Simulation summary

Within r2SCAN+rVV10, the band of the bend of OH bonded to Ga (the lower in wavenumber of 2 such; one mode per cell) at the reacting site before the step O-H* + TiCl4 → O-TiCl3* + HCl on amorphous InGaZnO₄ slab bearing 6.9 OH per square nanometer of surface (1.2 nm² per periodic cell) (remark: not checked against measurements; one small patch, and a learned potential made the glass) is found to have an absolute IR intensity A per cell (E-field perpendicular to the surface) of 25 km/mol. The band of the O-C stretch of CH bonded to two C and O (mixed with the rock of CH3 bonded to C; the higher in wavenumber of 2 such; one mode per cell) at the reacting site after the step O-SiMe3* + [AlMe2(OiPr)]2 → O-Al2Me3(OiPr)2* + SiMe4 (earlier: SiMe3(NMe2) binds at O-H and loses NMe2 as HNMe2) on α-cristobalite SiO2(101) with 4.9 single silanols per nm² (1.6 nm² cell) was studied in rev-vdW-DF2 (remark: not checked against measurements; the product may have lower forms), where its absolute IR intensity A per cell (E-field perpendicular to the surface) equals 9.6 km/mol.